Formula & Symmetry & Theory & Result \\
\hline
Y₁₆SnRu₁₅O₄₈ & P-1, No. 2 & DFT-r2SCAN & crystal density 6.90 g/cm³; ΔE vs. competing phases 89 meV atom⁻¹; atomization energy per atom 6.20 eV per atom; DOS at EF 0.20 per eV per atom \\
Ba₄Mn₃O₁₀ & Cmce, No. 64 & r2SCAN+U & crystal density 6.08 g/cm³; ΔE vs. competing phases -10 meV atom⁻¹ \\
CaNi₃Al₂ & P6/mmm, No. 191 & DFT-r2SCAN & crystal density 5.02 g/cm³; ΔE vs. competing phases 22 meV atom⁻¹; atomization energy per atom 4.34 eV per atom; DOS at EF 0.29 per eV per atom \\
Ca₂₄Hf₃NbO₃₂ & P4/mmm, No. 123 & DFT-r2SCAN & crystal density 4.05 g/cm³; ΔE vs. competing phases 22 meV atom⁻¹; atomization energy per atom 6.07 eV per atom \\